At the LAK level, a neutral vacancy on the silicon sublattice (V_{Si}) (next to 4 Ge) in Ge₇Si₅ (P1, #1) (36-atom cell, Ge-rich) (remark: doubtful: it includes the strain energy of another functional's geometry) shows an E_form of 3.3 eV.
According to vdW-DF2, a neutral vacancy on the potassium sublattice (V_{K}) in CsKF₂ (P4/mmm, #123) (32-atom cell, from the pure elements) (remark: doubtful: it includes the strain energy of another functional's geometry) has an E_form of 5.5 eV.
According to MACE-MPA-0+D3(BJ) (machine-learned potential), a neutral vacancy on the oxygen sublattice (V_{O}) in ThOSe (P4/nmm, #129) (24-atom cell, from the pure elements) has an E_form of 6.7 eV.
At the PW91 level, a neutral vacancy on the fluorine sublattice (V_{F}) in CoF₂ (P4₂/mnm, #136) (under -1.6% of biaxial strain in the (001) plane, 24-atom cell, F-rich) (remark: doubtful: it includes the strain energy of another functional's geometry) shows an E_form of 4.9 eV.
At the MACE-MPA-0+D3(BJ) (machine-learned potential) level, a neutral vacancy on the indium sublattice (V_{In}) (site 2 of 2) in InGaAs₂ (P4̄m2, #115) (24-atom cell, from the pure elements) shows an E_form of 2.4 eV.
According to PBEsol, a neutral vacancy on the carbon sublattice (V_{C}) (next to 1 Si) in GeSi₃C₃Sn (P3m1, #156) (32-atom cell, from the pure elements) (remark: doubtful: it includes the strain energy of another functional's geometry) has an E_form of 0.2 eV.
At the MACE-MPA-0 (machine-learned potential) level, neutral hydrogen in an interstitial position (Hᵢ) in LaMg₄Si₃ (P4/mmm, #123) (32-atom cell, from the pure elements) shows an E_form of 0.1 eV.
At the r²SCAN level, the neutral aluminum self-interstitial (Alᵢ) in Al₂NP (R3m, #160) (28-atom cell, from the pure elements) shows an E_form of 2.5 eV.